Simulation summary

Q: What does r2SCAN give for SrNa8 (I4/mmm)?
A: The mass density is 1.24 g/cc, the decomposition energy ΔEd (compound minus competing phases) is 22 meV atom⁻¹, the energy of cohesion is 1.14 eV atom⁻¹ and the N(EF) is 0.56 per eV per atom.

Task: estimate the r²SCAN+rVV10 result for tetradymite-type Sb2Te2Se (R-3m).
Answer: mass density 6.15 g/cc, decomposition energy ΔEd (compound minus competing phases) -11 meV atom⁻¹ and energy of cohesion 2.84 eV atom⁻¹